Formula; Space group; Case; Theory; Remark; Result
PdRhFe₂; P4/mmm, no. 123; -; PBEsol; -; "density of states within about 0.4 eV of the Fermi level 0.872 states/eV per atom; largest spin moment on one atom 2.880 μB"
AlAg₈; I4/mmm, no. 139; -; r²SCAN; -; density of states within about 0.4 eV of the Fermi level 0.268 states/eV per atom
BiAu₅Mg; P4/mmm, no. 123; substitutional silver impurity at the gold site (Ag_Au) (12-fold site), 1 in 20; PBEsol; -; density of states within about 0.4 eV of the Fermi level 0.350 states/eV per atom
Sc₅Si₆; P2/m, no. 10; -; HISS; -; density of states within about 0.4 eV of the Fermi level 0.317 states/eV per atom
Pt₃VLa₂Si₄; P4̄m2, no. 115; neutral silicon-on-platinum antisite defect (Si_Pt) (5-fold site), 30-atom cell; r²SCAN; -; "density of states within about 0.4 eV of the Fermi level 0.408 states/eV per atom; spin polarisation near the Fermi level 17.35 %; net spin moment of the cell 6.289 μB; largest spin moment on one atom 2.019 μB"
Ti₅Ge₃; P6₃/mcm, no. 193; substitutional lithium impurity at the germanium site (Li_Ge), 8.33% Li; HSE03; -; density of states within about 0.4 eV of the Fermi level 0.520 states/eV per atom
Ba2PtCu; R3m; Zr substituting for Ba (site 1 of 2), 1 in 14; r²SCAN; -; density of states within about 0.4 eV of the Fermi level 0.731 states/eV per atom
PuPb2; I41/amd; -; SOGGA11; -; "density of states within about 0.4 eV of the Fermi level 2.316 states/eV per atom; spin polarisation near the Fermi level 77.12 %; largest spin moment on one atom 5.274 μB"
Ti₇As₂S₂; Imm2, no. 44; substitutional oxygen impurity at the sulfur site (O_S), 1 in 6; PBEsol; -; density of states within about 0.4 eV of the Fermi level 0.662 states/eV per atom
Nb₄O₅; P4₂/nmc, no. 137; substitutional iron impurity at the niobium site (Fe_Nb), 1 in 16; HSE06; doubtful: the cells may be in different spin or electronic states, so their differences needn't come from the stated change; density of states within about 0.4 eV of the Fermi level 0.055 states/eV per atom
BiSn₅Se₆; C2/m, no. 12; -; HSE12; -; density of states within about 0.4 eV of the Fermi level 0.239 states/eV per atom
Al₅Ag₂Sr; Immm, no. 71; substitutional cadmium impurity at the silver site (Cd_Ag), 1 in 8; r2SCAN+SOC; -; density of states within about 0.4 eV of the Fermi level 0.279 states/eV per atom